Calculated properties

Formula	Case	Method	Remark	Defect formation energy at the lowest-energy site (q = -1, OH beside two trapped electrons) [eV]
H interstitial in amorphous InGaZnO4	Δμ = 0 relative to ½H2, EF = CBM, sample 5 with 168 atoms	DD-PBE0	a learned potential made the glass; not checked against measurements; includes a lasting rearrangement of the glass	-0.90